## 4H-SiC, Ru_Si defect, 4H polytype, charge 0, on the Si site with 4 C at 1.89 to 1.90 Å, atom: C with 3 Si at 1.88 Å and 1 Ru at 1.98 Å, 2.0 Å from the defect
HSE06 ΔSCF on r2SCAN geometries results
remark: such values missed their lab check
C 1s BE shift referenced to the same crystallographic site in the pristine host: 0.03 eV
C 1s XPS chemical shift vs. the mean of all carbon sites in the defect-free crystal: 0.05 eV

## TiSi2(001) (Strukturbericht C54, clean surface), C atom (in C8H21N2Si; bonded to 3 H and C; one of 6 alike) of reacted SiH2(NHtBu)2 (split into C8H21N2Si (on Si and Ti) and H (on Si)), 0.64 nm⁻² coverage
PBEsol ΔSCF on r2SCAN+rVV10 geometries results
remark: not checked against measurements; the thin slab distorts; the surface is metastable, as it has a lower form; other products may be lower; the hole is probably overscreened in this small cell
core-level C 1s binding-energy shift (relative to C bonded to 3 H and C in gaseous SiH2(NHtBu)2, after adding the adsorbate-free surface's work function): -1.14 eV

## bare, distorted (100) surface of cubic TaN, C atom (bonded to 2 C and O, and to Ta of the surface) of intact adsorbed acetylacetone (enol), 0.65 nm⁻² coverage
r2SCAN ΔSCF on r2SCAN+rVV10 geometries results
remark: not checked against measurements; the thin slab distorts; the surface is metastable, as it has a lower form; the slab is probably too thin, so it may be 0.4 eV off; at best metastable, as a reacted form is lower
core-level C 1s binding-energy shift (relative to C bonded to O and 2 C in gaseous Hacac, 1.31, 1.38 and 1.49 Å from its heavy neighbours, after adding the adsorbate-free surface's work function): -3.82 eV
initial-state part of the C 1s shift (relative to C bonded to O and 2 C in gaseous Hacac, 1.31, 1.38 and 1.49 Å from its heavy neighbours, after adding the adsorbate-free surface's work function): -1.25 eV
final-state (screening) part of the C 1s shift (relative to C bonded to O and 2 C in gaseous Hacac, 1.31, 1.38 and 1.49 Å from its heavy neighbours, after adding the adsorbate-free surface's work function): -2.57 eV

## bare Cu(111), C atom (bonded to H and 2 C; one of 4 alike) of intact adsorbed MgCp2, coverage 1.14 per nm²
PBEsol ΔSCF on r2SCAN+rVV10 geometries results
remark: not checked against measurements; partly dissociated, with a bond stretched by over 18%; at best metastable, as a reacted form is lower
core-level C 1s binding-energy shift (relative to C bonded to H, 2 C and Mg in gaseous MgCp2, after adding the adsorbate-free surface's work function): -1.32 eV

## α-cristobalite SiO2(101) with 4.9 single silanols per nm², C atom (in C8H21HfN2O; bonded to 3 H and C; one of 4 alike) of the adsorbed product of the step O-Hf(NEt2)3* + H2O → O-Hf(NEt2)2(OH)* + HNEt2 (earlier: Hf(NEt2)4 binds at O-H and loses NEt2 as HNEt2), coverage 0.61 per nm²
PBEsol ΔSCF on r2SCAN+rVV10 geometries results
remark: not checked against measurements; the product may have lower forms
core-level C 1s binding-energy shift (relative to C bonded to 3 H and C in gaseous Hf(NEt2)4): 0.00 eV

## Ge(100)-p(2×2) (clean, buckled dimers), C atom (bonded to 3 H and C) of intact adsorbed EtOH, 0.78 nm⁻² coverage
PBEsol ΔSCF on r2SCAN+rVV10 geometries results
remark: not checked against measurements
core-level C 1s binding-energy shift (relative to C bonded to 3 H and C in gaseous EtOH): -0.35 eV

## bare amorphous InGaZnO4, C atom (in C8H24N4Ta; bonded to 3 H and N; one of 8 alike) of the adsorbed product of the step Ta(NMe2)5 → Ta(NMe2)4* + NMe2*, coverage 0.86 per nm²
HSE06 ΔSCF on r2SCAN+rVV10 geometries results
remark: not checked against measurements; one small patch, and a learned potential made the glass; the product may have lower forms
core-level C 1s binding-energy shift (relative to C bonded to 3 H and N in gaseous Ta(NMe2)5): 0.55 eV

## bare RuAl (110) substrate, C atom (bonded to 2 O and C, and to Ru of the surface) of intact adsorbed acetic acid, 1.00 nm⁻² coverage
PBEsol ΔSCF on r2SCAN+rVV10 geometries results
remark: not checked against measurements
work-function-corrected C 1s BE shift (adsorbate-free surface Φ added) relative to C bonded to 2 O and C in gas-phase AcOH: -3.40 eV